DFT results

monoclinic potassium tetrabromozincate in P2₁/m, point defect Cu_Zn, 25% Cu substitution / DFT-r2SCAN / total spin magnetic moment of the cell 1 μ_B / largest local magnetic moment (spin contribution) 0.513 μ_B
monoclinic IrLa₄Se₂S in P2/m, point defect Te_Se (site 2 of 2), 1-in-8 replacement / vdW-DF-C09 / density of states within about 0.4 eV of the Fermi energy 0.693 states/eV per atom
(100)-oriented monoclinic AlSc₄YN₆ surface in C2/m, 14.2 Å slab / mTASK / E_vac − E_CBM 1.43 eV
tetragonal silver gallium telluride in I-42d / r2SCAN0 / calculated energy band gap 2.11 eV [expt.: band gap = 1.32 eV (chalcopyrite, 300 K)]
Cs5HBr4 in Fmmm, Se substituting for Br (site 2 of 2), 1 in 12 / WC (remark: doubtful: differences from other cells or methods may come from unequal k-meshes, smearings or other settings) / largest local magnetic moment (spin contribution) 0.248 μ_B
IrF3 in R-3c, (10-10) surface, 7.1 Å film / DFT-r2SCAN / calculated energy band gap 0.38 eV
Ti3Bi in I4/mcm, (100) surface, 10.7 Å film / r2SCAN+D3(BJ)+SOC (remark: doubtful: it includes the strain energy of another functional's geometry) / surface energy per unit area 1.51 J/m2
tetragonal SnGa₂Cr₁₂ in I4/m / DFT-PBEsol / formation enthalpy 0.05 eV per atom